| Compound | Case | Method | Remark | Core-level Ge 2p binding-energy shift (relative to the same atom without the defect) [eV] | Initial-state part of the Ge 2p shift (relative to the same atom without the defect) [eV] | Final-state (screening) part of the Ge 2p shift (relative to the same atom without the defect) [eV] |
|---|---|---|---|---|---|---|
| GeO2 on Ge(110) | Ge atom (bonded to 3 Ge at 2.48 to 2.50 Å; 0.0 Å from the defect's centre; 0.5 Å into the Ge from the interface) at a Ge dangling bond (backed by three Ge) (charge -1; 0.5 Å into the Ge from the interface) in a stack | PBEsol ΔSCF on HSE06 geometries | atoms' shifts narrowly missed their lab check; one small model of the interface | -0.86 | -0.78 | -0.08 |